Computed values

| crystal | symmetry | system | method | remark | magnetic moment [Bohr magnetons per atom] | observed |
|---|---|---|---|---|---|---|
| Mn2NbB4 | Immm | - | DFT (PBEsol) | - | 0.55 | - |
| Ti2CrCoPt2Al2 | F222 | - | DFT (PBEsol) | - | 0.08 | - |
| VF4 | P21/c | spins ferromagnetic | TASK | - | 0.20 | - |
| Sc₂Ti₂CdSb | I4mm | - | r2SCAN meta-GGA | - | 0.61 | - |
| ZrMn6Ge6 | P6/mmm | spins 120° order | HISS | - | 0.00 | - |
| C₄H₁₄Br₂CoN₂O₆ | P2₁/c | lattice fixed to that of C₄H₁₄Cl₂CoN₂O₆ | r2SCAN meta-GGA | - | 0.10 | - |
| CoPt₃Mn₄ | C2/m | - | DFT (PBEsol) | not the ground state | 1.98 | - |
| UPtGa₅ | P4/mmm | - | PBEsol+SOC | not the ground state; doubtful | 0.09 | - |
| Rb₄IrS₄ | C2/m | - | optB88-vdW | not the ground state | 0.33 | - |
| Ti₂NbMoSe₈ | Cm | - | rVV10 | - | 0.08 | - |
| InFeIr₂ | P4/mmm | P4/mmm-ordered, unlike-pair fraction 33% | r2SCAN meta-GGA | - | 1.02 | - |
| CoPt | P3̄m1 | +1% equibiaxial strain in (0001) | DFT (PBEsol) | - | 1.06 | unstrained CoPt (CuAu type, P4/mmm): saturation moment per atom = 1 μB (0 K, ordered state) |
| Ti2FeAuCo2Al2 | P-4m2 | -0.75% biaxial strain in the (001) plane | DFT (PBEsol) | - | 0.00 | - |
| TiWCo2Si4 | P2/m | - | r2SCAN meta-GGA | - | 0.14 | - |
| HfMnCoPt | Pmmm | - | DFT (PBEsol) | - | 0.94 | - |
| IrCo3 | C2/m | - | vdW-DF-C09 | - | 1.03 | - |